Calculated properties

r2SCAN ΔSCF gives a Ta atom (bonded to 5 N at 2.13 to 2.26 Å; in the electrode's outer plane) in a stack of amorphous HfO2 between TaN(001) electrodes (remark: atoms' shifts narrowly missed their lab check; one small model of the interface) a Ta 4f BE shift vs. TaF₅(g) (solid from EF, gas from E_vac) of -11.97 eV and a Ta 4f core-level shift relative to the mean binding energy inside the electrode of -0.21 eV.